DFT results

r2SCAN+U run on Sm₂Co(SO₄)₂(TeO₃)₂ [P1̄] finished: bulk over shear modulus = 1.86, longitudinal sound speed = 3.95 km/s, transverse sound speed = 2.21 km/s, mean sound speed = 2.46 km/s, Debye temperature = 303 K, minimum lattice thermal conductivity = 0.80 W/(m K)